- amorphous InGaZnO4, Ga atom (bonded to 4 O; 3.88 Å from the defect) at an O vacancy with one H 3.5 Å away (charge -1; as H on metal; the missing O was bonded to 3 In and 1 Zn; the metals nearest to the vacant site are Zn at 1.5 Å, Zn at 1.7 Å, Zn at 1.8 Å, Zn at 2.4 Å and Zn at 3.2 Å): r2SCAN (remark: such values missed their lab check; a learned potential made the glass; metals trap two of the electrons, and in HSE06 such forms are almost never as stable as charge +1; includes a lasting rearrangement of the glass) C_Q(⁷¹Ga) -9.4 MHz, quadrupolar asymmetry parameter ηQ 0.43
- Mo3Al (Pm-3n), vacancy-mediated Bi diffusion, Mo-site substitutional–vacancy pair, vacancy also on the Mo site: optB86b-vdW on r2SCAN geometries (remark: not checked against measurements) solute–vacancy binding energy (positive = attractive) 2.31 eV
- β-gallium(III) oxide (C2/m), Se_{O} defect, charge +3, spin 1/2, on the O site with 3 Ga at a mean 1.91 Å, about C1 symmetry, nucleus: Se with 1 O at 1.78 Å and 3 Ga at 2.51 to 2.89 Å, part of the defect and with the most spin: PBEsol on HSE06 geometries (remark: this charge is never the stable one; the isotropic part lacks core polarization; in a test radical the isotropic part was over 25% off the all-electron value) isotropic part of the ⁷⁷Se hyperfine interaction 18.8 MHz, ⁷⁷Se dipolar hyperfine constant T (A∥ = A_iso + 2T) 308 MHz
- hydroxylated wurtzite ZnO(0001), with 5.6 bridging OH per nm², C atom (in C2H6InO; bonded to 2 H, C and In) of the adsorbed product of the step O-InEt2* + H2O → O-InEt(OH)* + C2H6 (earlier: InEt3 binds at O-H and loses Et as C2H6), coverage 0.92 per nm²: r2SCAN on r2SCAN+rVV10 geometries (remark: the slab has an unscreened polarization field; the product may have lower forms) net Bader charge of the carbon atom in the ground state -0.26 e, QTAIM charge of C in the presence of the core hole, including the hole's charge -1.14 e, adsorbate Bader electron gain in the core-hole state (overstates charge transfer) 0.28